Calculated properties

formula, symmetry, theory, incompressibility [GPa]
Cd2BiAsSe6, P31m, PET-OMat-S (machine-learned potential), 25